Computed values

(100)-(2×1) Si₀.₅Ge₀.₅ with one H on each dimer atom, etch step (*Ge)2(*GeH)SiH + HF(g) → (*Ge)2SiHF + *GeH2 (HF breaking the Si-Ge dimer bond), at a site where one Si atom starts bonded to H at 1.49, Ge at 2.38, Ge at 2.39, Ge at 2.44 Å, 1.22 nm² cell by rev-vdW-DF2//r²SCAN+rVV10 (remark: r2SCAN+rVV10 missed its lab check on barriers; one random arrangement of the alloy) → activation energy from the adsorbed state 1.32 eV, TS energy relative to separated reactants 1.14 eV, barrier height for the reverse reaction 2.17 eV, overall barrier (largest rise from any state to a later one) 1.32 eV
a-Si₃N₄ with 4.3 NH₂/nm² and 4.3 NH/nm², reaction N-H* + Ru(C6H6)(chd) → N-Ru(C6H6)(chd·H)* (Ru(C6H6)(chd) = (benzene)(1,3-cyclohexadiene)ruthenium), 1.16 nm² cell by r²SCAN+rVV10 (remark: this method missed its lab check on barriers; a lower path may exist; its edge-sharing tetrahedra may be unusually reactive; one patch of a glass that a learned potential made; other bonds change too; the slab has a lower form) → activation barrier from the adsorbed state 1.84 eV, TS energy relative to separated reactants 0.92 eV
non-crystalline Al₂O₃ with 7.2 surface OH groups per square nanometer, reaction C4H12NSi* + H2 → C4H13NSi + H* at a full inhibitor layer of bis(dimethylamino)dimethylsilane (bound by SiMe2(NMe2)2 + H* → SiC4H12N* + C2H7N; 1.8 per nm²), 1.11 nm² cell by rev-vdW-DF2//r²SCAN+rVV10 (remark: r2SCAN+rVV10 missed its lab check on layers' densities and losses; one patch of a glass that a learned potential made; the slab has a lower form) → activation barrier from the adsorbed state 2.51 eV, TS energy relative to separated reactants 2.44 eV, reaction energy from the separated reactants to the adsorbed products 1.39 eV, reaction energy including product desorption, relative to the separated reactants 2.07 eV, net reaction energy with reactants and products at infinite separation and the surface annealed 1.89 eV, energy of desorption of the volatile product 0.67 eV
α-cristobalite SiO2(101) with 4.9 single silanols per nm², reaction O-MoCl3(OH)* + H2O → O-MoCl2(OH)2* + HCl (co-reactant's ligand exchange; following O-H* + MoCl5 → O-MoCl4* + HCl and then O-MoCl4* + H2O → O-MoCl3(OH)* + HCl; the grafted Mo is bonded to one O of the surface), 1.63 nm² cell by RPBE//r²SCAN+rVV10 (remark: r2SCAN+rVV10 missed its lab check on barriers) → activation energy from the adsorbed state 0.76 eV, transition state energy with respect to the isolated reactants 0.28 eV, reverse activation energy from the adsorbed products 0.31 eV, Ea,overall incl. desorption (largest energy increase from any state to a later one) 0.76 eV
Si(100)-(2×1), with one H on each dimer atom, etch step (*Si)2Si(OH)2 + H2O(g) + NH3(g) → (*Si)Si(OH)3 + *SiH + NH3(g) (H2O breaking the Si-Si back bond, with NH3 as the proton's relay; once the site has reacted with 1 H2O), 1.18 nm² cell by HSE06-D3(BJ)//r²SCAN+rVV10 (remark: r2SCAN+rVV10 missed its lab check on barriers; a higher saddle may lie on the way; the saddle covers only part of the step) → activation energy from the adsorbed state 1.08 eV, TS energy relative to separated reactants 0.05 eV, reverse activation energy from the adsorbed products 1.24 eV
4H-SiC(0001), with one OH on each top Si atom, reaction O-H* + MoO2Cl2 → O-MoO2Cl* + HCl (first ligand exchange), 0.98 nm² cell by rev-vdW-DF2//r²SCAN+rVV10 (remark: r2SCAN+rVV10 missed its lab check on barriers; a higher saddle may lie on the way; on the hexagonally stacked one of this polytype's two terraces) → activation energy from the adsorbed state 0.73 eV, transition state energy with respect to the isolated reactants 0.40 eV, reverse activation energy from the adsorbed products 0.84 eV, Ea,overall incl. desorption (largest energy increase from any state to a later one) 0.73 eV
amorphous HfO2 with 6.7 OH per nm², reaction C4H10O3P* + H* → C4H10 + HO3P* at a full inhibitor layer of butylphosphonic acid (bound by BuPO3H2 + OH* → PC4H10O3* + H2O; 3.3 per nm²), 1.19 nm² cell by ωB97M-V//r²SCAN+rVV10 (remark: r2SCAN+rVV10 missed its lab check on layers' densities and losses; one patch of a glass that a learned potential made; other bonds change too) → activation energy 3.95 eV, reaction energy to the adsorbed products 2.64 eV, energy of reaction to the separated products 3.24 eV, energy of desorption of the volatile product 0.60 eV
hydroxylated rutile SnO2(110), with 4.7 terminal OH and 4.7 bridging OH per nm², reaction O-H* + SiMe3(NMe2) → O-SiMe3* + HNMe2 (first ligand exchange), 1.29 nm² cell by RPBE//r²SCAN+rVV10 (remark: r2SCAN+rVV10 missed its lab check on barriers; a barrierless path may exist; a higher saddle may lie on the way; a lower path may exist; sensitive to the slab's thickness; the saddle covers only a later part of the step) → ΔE‡ (from the start of the path) 1.06 eV, transition state energy with respect to the isolated reactants 1.30 eV, reverse activation energy from the adsorbed products 1.18 eV, Ea,overall incl. desorption (largest energy increase from any state to a later one) 1.30 eV
non-crystalline TiO₂ with 4.1 surface OH groups per square nanometer, reaction Hf(OiPr)4 → Hf(OiPr)3* + OiPr* (Hf(OiPr)4 = tetraisopropoxohafnium), 1.46 nm² cell by HSE06-D3(BJ)//r²SCAN+rVV10 (remark: r2SCAN+rVV10 missed its lab check on barriers; a lower path may exist; one patch of a glass that a learned potential made) → activation barrier from the adsorbed state 0.62 eV, TS energy relative to separated reactants -2.37 eV
Cu₂O(100) model of the Cu native oxide, with 5.6 bridging OH sites per nm², reaction C6H11O* + H2 → C6H12O + H* at a full inhibitor layer of 3-hexyne (bound by hexyne + H* → C6H11*; 2.8 per nm²), 1.43 nm² cell by rev-vdW-DF2//r²SCAN+rVV10 (remark: r2SCAN+rVV10 missed its lab check on layers' densities and losses; an unconfirmed saddle) → activation barrier from the adsorbed state 1.00 eV, TS energy relative to separated reactants 0.96 eV
non-crystalline InGaZnO₄ with 6.9 surface OH per nm², reaction O-H* + O-Ta(NMe2)4* → (O)2Ta(NMe2)3* + HNMe2 (later ligand exchange; following O-H* + Ta(NMe2)5 → O-Ta(NMe2)4* + HNMe2; the grafted Ta is bonded to two O of the surface), 1.16 nm² cell by ωB97M-V//r²SCAN+rVV10 (remark: r2SCAN+rVV10 missed its lab check on barriers; a higher saddle may lie on the way; one patch of a glass that a learned potential made) → activation barrier 1.15 eV, reverse activation energy from the adsorbed products 0.42 eV, Ea,overall incl. desorption (largest energy increase from any state to a later one) 1.74 eV
bare germanium (001) wafer surface, 2×1 reconstructed, reaction C2H4(g) → C2H4* (addition to dangling bonds; one C atom bonds to each site) at neighbouring atoms of two dimers in one row (bare Ge and bare Ge), 2.56 nm² cell by RPBE//r²SCAN+rVV10 (remark: r2SCAN+rVV10 missed its lab check on barriers) → activation energy from the adsorbed state 0.26 eV, transition state energy with respect to the isolated reactants 0.20 eV, reverse activation barrier Ea(rev) 0.58 eV
otherwise H-covered Si(001)-2×1, with one As atom in the nearest like top site that isn't bonded to the site, reaction SiH2Cl2(g) → SiH2Cl* + Cl* (dissociative adsorption) at the two atoms of one dimer (bare Si and bare Si), no H on As, 2.36 nm² cell by rev-vdW-DF2//r²SCAN+rVV10 (remark: r2SCAN+rVV10 missed its lab check on barriers) → activation energy from the adsorbed state 0.09 eV, transition state energy with respect to the isolated reactants -0.33 eV, reverse activation barrier Ea(rev) 1.93 eV, overall energy barrier (largest rise from any state to a later one) 0.09 eV
clean (110) surface of tungsten, reaction Ru(chd)(CO)3 → C9H7O3Ru* + H* (by C-H scission; Ru(chd)(CO)3 = tricarbonyl(1,3-cyclohexadiene)ruthenium), 1.13 nm² cell by RPBE//r²SCAN+rVV10 (remark: r2SCAN+rVV10 missed its lab check on barriers) → activation barrier from the adsorbed state 1.95 eV, TS energy relative to separated reactants -0.44 eV